Simulation summary

When CsGaTe2 (C2/c, no. 15) (at the lattice parameters of CsGaSe2) is calculated with DD-r2SCANH, the calculated smallest valence-to-conduction band gap at the same k-point is 2.391 eV. When NbVO5 (Pmn21) (+0.8% biaxial strain in the (001) plane) is calculated with vdW-DF3-opt1, the mean atomic volume is 13.1 Å3/atom.